DFT results

cubic carborundum (F-43m, #216), compressed along the [111] axis, cell otherwise free to relax by HSE06 on r2SCAN geometries (remark: not checked against measurements) -> theoretical compressive strength estimated at the r2SCAN peak-stress strain 139.9 GPa